Calculated properties

| crystal | space group | theory | remark | result |
|---|---|---|---|---|
| RbCuTe | P-6m2 | r²SCAN+rVV10 | - | CBM effective mass 0.16 m₀ |
| PrYCu2O2S2 | P4mm | HSE | 4f levels left out | theoretical bandgap energy 2.71 eV |